Crystal, Symmetry, Case, Functional, Remark, Result
orthorhombic CsInHgSe2, Cmme, -, HSE06, doubtful: the gap is so narrow that the bands may be crossed or inverted, calculated band gap 0.09 eV
orthorhombic Ta5Rh, Cmmm, uniaxially strained by +1% along [100], HSE06, -, calculated band gap 0.00 eV
tetragonal MgLa2CoAu, P4/mmm, -, SCAN, doubtful: it includes the strain energy of another functional's geometry, energy of formation -0.33 eV/atom
trigonal In2Al4PSb5, P3m1, -, BEEF-vdW, -, reflectance at 589 nm 41.07 %; refractive index at 589 nm 4.438; extinction coefficient at 589 nm 0.743; refractive index at 193 nm 0.828; extinction coefficient at 193 nm 2.153